Calculated properties

Al5Si in Cmmm, orthorhombic was studied in OFR2, where its E_form equals 0.1 eV/atom.

NaLaTi2O6 in C2/m was studied in DFT (r2SCAN), where its E_form equals -3.2 eV/atom.

RbCdYF6 in P312, trigonal was studied in DFT (PBEsol), where its E_form equals -3.1 eV/atom.

Within DFT (r2SCAN), Cd2B in P-3m1, trigonal is found to have an E_form of 0.3 eV/atom.

SrZnSi in P63/mmc, hexagonal was studied in SCAN, where its E_form equals -0.5 eV/atom.

Within r2SCAN+SOC, Ti5Ru in Cmmm, orthorhombic is found to have an E_form of -0.3 eV/atom.

YCo2Ag in P4/mmm, tetragonal was studied in hybrid DFT (HSE06) (remark: doubtful: it includes the strain energy of another functional's geometry), where its E_form equals 0.1 eV/atom.

ZnInAlSe2S2 in C2, monoclinic was studied in r2SCAN+rVV10, where its E_form equals -1.0 eV/atom.

Fe3CoPt2 in P4/mmm was studied in DFT (PBEsol), where its E_form equals -0.1 eV/atom.

Ca2Zn2SiGe in P-6m2 was studied in DFT-LDA, where its E_form equals -0.6 eV/atom.

Within PET-MAD-S 1.6 (machine-learned potential), Sr4Au6GaSi in Fmm2 is found to have an E_form of -0.8 eV/atom.

TiNiZnIn in F-43m, cubic was studied in MACE-MPA-0 (machine-learned potential), where its E_form equals -0.2 eV/atom.

BaCuAs in P-6m2, hexagonal was studied in DFT (PBEsol), where its E_form equals -0.8 eV/atom.

Within vdW-DF-C09, ZrSnPtSe6 in Cm, monoclinic is found to have an E_form of -0.7 eV/atom.

Within WC, TiTa2W5 in I4/mmm, tetragonal (remark: doubtful: it includes the strain energy of another functional's geometry) is found to have an E_form of -0.1 eV/atom.

TaHf3C4 in Pm-3m, cubic was studied in DFT (PBEsol), where its E_form equals -0.9 eV/atom.